Computed values

non-crystalline In–Ga–Zn oxide with [In]:[Ga]:[Zn] = 1:3:2, O atom (bonded to 1 In, 1 Ga and 1 Zn; 3.36 Å from the defect) at interstitial H (charge -1; as H on metal; nearest metals Zn at 1.8 Å, In at 1.8 Å, Ga at 2.6 Å, Zn at 2.9 Å and Zn at 3.0 Å) by r2SCAN (remark: not checked against measurements; a learned potential made the glass; usually not the lowest form at this charge; without the cell's charged background, about 0.2 eV higher per unit of positive charge; with the core hole its sign may differ) => initial-state contribution to the O 1s binding energy shift from the average over O atoms in the defect-free film -0.14 eV, initial-state oxygen 1s core-electron binding energy minus that of the same atom without the defect -0.05 eV
low-density non-crystalline InGaZnO4 (mass density 5.53 g/cm³), O atom (bonded to 1 In and 2 Ga; 3.50 Å from the defect) at an O vacancy holding one H (charge +1; as H on metal; the missing O was bonded to 2 In and 1 Ga; nearest metals In at 2.1 Å, In at 2.2 Å, Ga at 2.9 Å, Zn at 3.8 Å and Zn at 4.1 Å) by r2SCAN (remark: not checked against measurements; a learned potential made the glass; without the cell's charged background, about 0.2 eV higher per unit of positive charge; with the core hole its sign may differ) => initial-state contribution to the O 1s binding energy shift from the average over O atoms in the defect-free film 0.07 eV, initial-state oxygen 1s core-electron binding energy minus that of the same atom without the defect -0.06 eV
non-crystalline In–Ga–Zn oxide with [In]:[Ga]:[Zn] = 2:1:2, O atom (bonded to 1 In, 1 Ga and 1 Zn; 3.59 Å from the defect) at interstitial H (charge +1; as a hydroxyl; nearest metals In at 2.5 Å, In at 2.7 Å, In at 2.8 Å, Zn at 2.8 Å and In at 2.9 Å) by r2SCAN (remark: not checked against measurements; a learned potential made the glass; includes a lasting rearrangement of the glass; without the cell's charged background, about 0.2 eV higher per unit of positive charge; with the core hole its sign may differ) => initial-state contribution to the O 1s binding energy shift from the average over O atoms in the defect-free film -0.28 eV, initial-state oxygen 1s core-electron binding energy minus that of the same atom without the defect 0.01 eV
non-crystalline In–Ga–Zn oxide with [In]:[Ga]:[Zn] = 2:2:1, O atom (bonded to 3 In; to 4 In without the defect; 3.34 Å from the defect) at interstitial H (charge -1; as a hydroxyl; nearest metals In at 2.5 Å, In at 2.7 Å, Ga at 2.8 Å, In at 2.8 Å and In at 2.9 Å) by r2SCAN (remark: not checked against measurements; a learned potential made the glass; metals trap two of the electrons, and in HSE06 such forms are almost never as stable as charge +1; without the cell's charged background, about 0.2 eV higher per unit of positive charge; with the core hole its sign may differ) => initial-state contribution to the O 1s binding energy shift from the average over O atoms in the defect-free film -0.65 eV, initial-state oxygen 1s core-electron binding energy minus that of the same atom without the defect -0.85 eV
non-crystalline In–Ga–Zn oxide with [In]:[Ga]:[Zn] = 5:1:6, O atom (bonded to 1 In and 3 Zn; 3.50 Å from the defect) at an O vacancy (charge 0; the missing O was bonded to 1 In and 3 Zn; nearest metals In at 1.5 Å, Zn at 1.8 Å, Zn at 1.9 Å, Zn at 2.6 Å and Zn at 3.0 Å) by r2SCAN (remark: not checked against measurements; a learned potential made the glass; with the core hole its sign may differ) => initial-state contribution to the O 1s binding energy shift from the average over O atoms in the defect-free film -0.08 eV, initial-state oxygen 1s core-electron binding energy minus that of the same atom without the defect 0.06 eV
non-crystalline In–Ga–Zn oxide with [In]:[Ga]:[Zn] = 1:2:1, O atom (neighbours Ga at 1.82 Å (which has 4 O), Ga at 1.89 Å (5 O), In at 2.09 Å (5 O); 2.66 Å from the defect) at an O vacancy (charge 0; the missing O was bonded to 1 In, 2 Ga and 1 Zn; nearest metals Ga at 1.6 Å, In at 1.7 Å, Ga at 2.5 Å, Zn at 2.6 Å and In at 3.8 Å) by r2SCAN (remark: not checked against measurements; a learned potential made the glass; with the core hole its sign may differ) => initial-state contribution to the O 1s binding energy shift from the average over O atoms in the defect-free film 0.08 eV, initial-state oxygen 1s core-electron binding energy minus that of the same atom without the defect 0.27 eV
non-crystalline In–Ga–Zn oxide with [In]:[Ga]:[Zn] = 2:1:1, O atom (bonded to 2 In and 1 Ga; 2.51 Å from the defect) at an O vacancy (charge +2; the missing O was bonded to 1 In and 2 Ga; nearest metals In at 2.1 Å, Ga at 2.6 Å, Ga at 2.7 Å, Zn at 3.2 Å and In at 3.3 Å) by r2SCAN (remark: not checked against measurements; a learned potential made the glass; without the cell's charged background, about 0.2 eV higher per unit of positive charge; with the core hole its sign may differ) => initial-state contribution to the O 1s binding energy shift from the average over O atoms in the defect-free film -0.15 eV, initial-state oxygen 1s core-electron binding energy minus that of the same atom without the defect -0.06 eV
amorphous In-Zn oxide (In:Zn = 5:1), O atom (bonded to 3 In and 1 Zn; 2.74 Å from the defect) at an O vacancy (charge +2; the missing O was bonded to 3 In and 1 Zn; nearest metals Zn at 2.5 Å, In at 2.6 Å, In at 2.7 Å, In at 2.7 Å and In at 3.0 Å) by r2SCAN (remark: not checked against measurements; a learned potential made the glass; without the cell's charged background, about 0.2 eV higher per unit of positive charge; with the core hole its sign may differ) => initial-state contribution to the O 1s binding energy shift from the average over O atoms in the defect-free film 0.86 eV, initial-state oxygen 1s core-electron binding energy minus that of the same atom without the defect 0.49 eV
amorphous In-Ga-Zn oxide (In:Ga:Zn = 10:1:1), O atom (bonded to 3 In; to 4 In without the defect; 3.90 Å from the defect) at an O vacancy holding one H (charge -1; as H on metal; the missing O was bonded to 2 In and 1 Ga; nearest metals Ga at 2.0 Å, In at 2.7 Å, In at 3.0 Å, In at 3.1 Å and In at 3.4 Å) by r2SCAN (remark: not checked against measurements; a learned potential made the glass; it may ionize in a larger cell; metals trap two of the electrons, and in HSE06 such forms are almost never as stable as charge +1; includes a lasting rearrangement of the glass; without the cell's charged background, about 0.2 eV higher per unit of positive charge; with the core hole its sign may differ) => initial-state contribution to the O 1s binding energy shift from the average over O atoms in the defect-free film -0.46 eV, initial-state oxygen 1s core-electron binding energy minus that of the same atom without the defect -0.06 eV
amorphous In-Ga oxide (In:Ga = 3:1), O atom (bonded to 3 In; 3.64 Å from the defect) at an O vacancy (charge 0; the missing O was bonded to 3 In and 1 Ga; nearest metals In at 1.9 Å, In at 2.2 Å, In at 2.5 Å, Ga at 3.1 Å and Ga at 3.5 Å) by r2SCAN (remark: not checked against measurements; a learned potential made the glass; it may ionize in a larger cell; includes a lasting rearrangement of the glass; with the core hole its sign may differ) => initial-state contribution to the O 1s binding energy shift from the average over O atoms in the defect-free film -0.14 eV, initial-state oxygen 1s core-electron binding energy minus that of the same atom without the defect -0.21 eV
am-In2O3, O atom (bonded to 4 In; 2.90 Å from the defect) at interstitial H (charge +1; as a hydroxyl; nearest metals In at 2.5 Å, In at 2.6 Å, In at 2.7 Å, In at 2.8 Å and In at 3.0 Å) by r2SCAN (remark: not checked against measurements; a learned potential made the glass; without the cell's charged background, about 0.2 eV higher per unit of positive charge; with the core hole its sign may differ) => initial-state contribution to the O 1s binding energy shift from the average over O atoms in the defect-free film 0.11 eV, initial-state oxygen 1s core-electron binding energy minus that of the same atom without the defect 0.06 eV
am-Ga2O3, O atom (bonded to 3 Ga; 2.64 Å from the defect) at an O vacancy holding one H (charge +1; as H on metal; the missing O was bonded to 3 Ga; nearest metals Ga at 1.8 Å, Ga at 2.0 Å, Ga at 2.9 Å, Ga at 3.0 Å and Ga at 3.4 Å) by r2SCAN (remark: not checked against measurements; a learned potential made the glass; without the cell's charged background, about 0.2 eV higher per unit of positive charge; with the core hole its sign may differ) => initial-state contribution to the O 1s binding energy shift from the average over O atoms in the defect-free film 0.37 eV, initial-state oxygen 1s core-electron binding energy minus that of the same atom without the defect 0.04 eV